## Cl-terminated Ge(100)-(2×1) (one Cl per dimer atom), recoil ejection of GeCl from the surface, kick 50° from the outward normal at a random open azimuth to GeCl as a whole, 3 Ge-Ge bonds to the surface, Ge 2.03 Å below the highest atom, 1.28 nm² cell at 0 K, one trajectory at 10.4 eV recoil
r2SCAN molecular dynamics results
outward z-displacement of GeCl at time 148.96 fs: 3.50 angstrom
outward z-displacement of GeCl at time 174.03 fs: 4.00 angstrom
outward z-displacement of GeCl at time 203.47 fs: 4.50 angstrom
outward z-displacement of GeCl at time 243.37 fs: 5.02 angstrom
outward z-displacement of GeCl at time 288.73 fs: 5.52 angstrom